ordinary Al–O bond near the interface between the SiO2 film and the polar surfaces of Al0.25Ga0.75N, 0.1 Å into the amorphous SiO2 from interface 1, the metal face, (0001), of Al0.25Ga0.75N against SiO2, total charge 0, reaction: Al-O + H2 → Al-H + H-O by RPBE (remark: one path at one site in one model; the reactants have a lower arrangement; not checked against measurements) => energy of the initial state with respect to the neutral site plus free H2 0.66 eV
near-interfacial regular Si-O bond in model 2 of the amorphous HfO2/SiO2 stack, both layers being amorphous, 0.7 Å into the amorphous SiO2 from interface 1, total charge 0, reaction: Si-O + H2 → Si-H + H-O by RPBE (remark: one path at one site in one model; an end point may not be fully relaxed; may include a change elsewhere in the stack; not checked against measurements) => energy of the initial state with respect to the neutral site plus free H2 0.08 eV, transition-state energy relative to the isolated neutral site and gas-phase H2 2.86 eV, energy of the final state with respect to the neutral site plus free H2 2.24 eV
regular Ga-O bond near the interface of Al2SiO5 on GaN(0001), 0.1 Å into the amorphous Al2SiO5 from interface 1, the Ga face, (0001), of GaN against Al2SiO5, total charge 0, reaction: Ga-O + H2 → Ga-H + H-O by r2SCAN+rVV10 (remark: one path at one site in one model; not checked against measurements) => energy of the initial state with respect to the neutral site plus free H2 0.76 eV, transition-state energy relative to the isolated neutral site and gas-phase H2 1.99 eV
a regular Ge-Ge bond near the interface of GeO2 on Ge(001) (model 2), 0.0 Å into the Ge from interface 1, total charge 0, reaction: Ge-Ge + H2 → Ge-H + H-Ge by r2SCAN (remark: one path at one site in one model; not checked against measurements) => energy of the initial state with respect to the neutral site plus free H2 0.28 eV, transition-state energy relative to the isolated neutral site and gas-phase H2 2.41 eV, energy of the final state with respect to the neutral site plus free H2 0.83 eV
a regular Si-N bond near the interface of Si3N4 on Si(001), 1.8 Å into the amorphous Si3N4 from interface 1, total charge 0, reaction: among the atoms of Si-N + H2, a step that breaks H-H and forms Si-H, Si-H and N-H by HISS (remark: one path at one site in one model; not checked against measurements) => energy of the initial state with respect to the neutral site plus free H2 0.22 eV, energy of the final state with respect to the neutral site plus free H2 1.28 eV
oxygen vacancy (V_O) close to the interface of indium-terminated InAs(001) with Al2O3, 0.4 Å into the amorphous Al2O3 from interface 1, the upper cation-terminated (001) face of InAs against Al2O3, total charge 0, reaction: the O vacancy + H2 → 2 H on its cations by HISS (remark: one path at one site in one model; the H2 is bound to the site; an end point may not be fully relaxed; may include a change elsewhere in the stack; the reactants have a lower arrangement; not checked against measurements) => energy of the initial state with respect to the neutral site plus free H2 0.45 eV